Simulation summary

| Crystal | System | Functional | Remark | Assigned motion's contribution to the vibrational band [%] |
|---|---|---|---|---|
| hydroxylated m-HfO2(-111) with 2.3 terminal and 2.3 bridging OH groups per nm² | band of the symmetric stretch of H bonded to Hf and Si (mixed with the antisymmetric stretch of H bonded to Hf and Si; 2 modes per cell) at the reacting site after the step O-H* + SiH3(NSi2H6) → O-SiH3* + disilazane, in-plane cell area of 1.3 nm² | r2SCAN+rVV10 | the product may have lower forms | 77 |